DFT results

Calculations on mode I cleavage on (110) in CoSi2 (Fm-3m, cubic) (CaF2-type, interlayer spacing of 1.88 Å at the cleavage plane, mixed Co–Si termination on both faces) with r²SCAN yield a density of broken bonds of 40.1 per nm² and a longitudinal elastic stiffness along the plane's normal of 319 GPa.
With r²SCAN, we obtain for mode I cleavage on (110) in MgO (Fm-3m, cubic) (interlayer spacing 1.48 Å at the cut, mixed Mg/O termination on both faces) a density of broken bonds of 32.1 per nm² and a longitudinal elastic stiffness along the plane's normal of 367 GPa.
Calculations on mode I cleavage on (100) in Pt (Fm-3m, cubic) (bulk interplanar distance at the cut d = 1.97 Å) with r²SCAN (remark: a lower, probably false magnetic state was set aside) yield a density of broken bonds of 51.5 per nm² and a longitudinal elastic stiffness along the plane's normal of 328 GPa.
Calculations on cleavage on the (10-10) plane of Co (P63/mmc) (cut between atomic planes 1.42 Å apart) with GGA-PBEsol yield a density of broken bonds of 61.5 per nm² and a longitudinal elastic stiffness along the plane's normal of 417 GPa.
With r²SCAN, we obtain for mode I cleavage on (101) in In (I4/mmm, tetragonal) (body-centred tetragonal structure, cut between atomic planes 2.72 Å apart) (remark: in r2SCAN the structure is unstable, or nearly so, even before it's strained) a density of broken bonds of 31.1 per nm² and a longitudinal elastic stiffness along the plane's normal of 53 GPa.
Calculations on cleavage on the (110) plane of TiO2 (P42/mnm) (rutile-type structure, cut between atomic planes 0.71 Å apart, with O outermost on both sides) with r²SCAN yield a density of broken bonds of 10.4 per nm² and a longitudinal elastic stiffness along the plane's normal of 479 GPa.
Calculations on mode I cleavage on (110) in PbTe (Fm-3m, cubic) (interlayer spacing 2.31 Å at the cut, mixed Pb/Te termination on both faces) with r²SCAN yield a density of broken bonds of 13.2 per nm² and a longitudinal elastic stiffness along the plane's normal of 76 GPa.
With r²SCAN, we obtain for mode I cleavage on (110) in Nb (Im-3m, cubic) (bulk interplanar distance at the cut d = 2.34 Å) a density of broken bonds of 51.8 per nm² and a longitudinal elastic stiffness along the plane's normal of 205 GPa.